First-principles data

Within HSE06, a (10-11)-oriented Hg surface in P6_3/mmc, No. 194 (d_slab = 10.0 Å) (remark: doubtful: it includes the strain energy of another functional's geometry) is found to have an E_surf of 0.09 J/m².

Within r²SCAN, neutral N_i in HfN in P6_3/mmc, No. 194 (36-atom supercell) is found to have a density of states within about 0.4 eV of the Fermi energy of 0.212 states/eV per atom.

Within LDA, a (100)-oriented U2Pt2In surface in P4_2/mnm, No. 136 (d_slab = 3.7 Å) is found to have a total magnetic moment per atom of 0.56 μB per atom.

Within PET-OMat-S (machine-learned potential), ZrTi4Pt in Cmmm is found to have a mean atomic volume of 17.6 Å³ per atom.

Bi_Sb in Y3Cu3Sb4 in I-43d, No. 220 (1-in-16 replacement) was studied in HSE06, where its substitution energy E_sub equals 0.55 eV.

Within PET-OMAD-S (machine-learned potential), Ge_As (next to 6 Zr) in HfZr3Sb2As2 in P3m1, No. 156 (1-in-8 replacement) is found to have a substitution energy E_sub of 0.62 eV.

CsRbLi2Br4 in Imm2, No. 44 was studied in LDA, where its mean atomic volume equals 29.8 Å³ per atom.

Within PBEsol, Cs6Na3Ir3O2Cl16 in P1, No. 1 (closely spaced dopants) is found to have a net magnetic moment of the simulation cell (spin only) of 2 μB, a highest spin moment of any atom of 0.673 μB and a pair interaction energy (negative = attractive) of -0.493 eV.